Calculated properties

Formula	System	Method	Remark	Result
NiSi film grown by thermal ALD from successive Ni(CO)₄, SiHCl₃ and H₂ exposures, in that order, on Ni/Si-terminated NiSi(111)	doses: 10 Pa for 2 s then 100 Pa for 10 s then 100 Pa for 10 s, with 5 s purges	a mean-field microkinetic model on r2SCAN+rVV10//rev-vdW-DF2 (worse than guessing on published processes)	this model missed its lab check; growth from the precursor alone may be false; the model has no sink for the precursor's carbon, so any that stays limits growth; unlimited, CVD-like growth from an endless supply of gas, off the film's composition, with solid C favoured	net Ni deposition per ALD cycle at 300 °C 0.98 atoms/nm²; net Si deposition per ALD cycle at 300 °C 0.00 atoms/nm²; net Ni deposition per ALD cycle at 400 °C 20 atoms/nm²; net Si deposition per ALD cycle at 400 °C 0.00 atoms/nm²
NiSi₂ thermal ALD (Ni(CH2CHCH2)Cp/purge/SiH₃N(CH₃)₂/purge) on Si-terminated NiSi₂(111)	doses: 10 Pa for 2 s then 100 Pa for 10 s, with 5 s purges	a mean-field microkinetic model on rev-vdW-DF2 (worse than guessing on published processes)	this model missed its lab check; growth from the precursor alone may be false; the model has no sink for the precursor's carbon, so any that stays limits growth; self-limited growth, with solid SiC favoured	net Ni deposition per ALD cycle at 200 °C 5.4 atoms/nm²; net Si deposition per ALD cycle at 200 °C 11 atoms/nm²
Ni₂Si growth by thermal ALD from alternating pulses of Ni(CH₂CHCH₂)₂ (first) and SiH₃Cl (second) on a δ-Ni₂Si(100) substrate with Ni termination (cell axes b < a < c)	doses: 10 Pa for 2 s then 100 Pa for 10 s, with 5 s purges	a mean-field microkinetic model on optB88-vdW//rev-vdW-DF2 (worse than guessing on published processes)	this model missed its lab check; growth from the precursor alone may be false; the precursor already loosens a ligand as it lands; the model has no sink for the precursor's carbon, so any that stays limits growth; saturation is unsure, as dense layers rebuild the surface; self-limited growth, with solid C favoured; growth that counts as self-limited may still rise with the dose	net Ni deposition per ALD cycle at 200 °C 9.7 atoms/nm²; net Si deposition per ALD cycle at 200 °C 6.0 atoms/nm²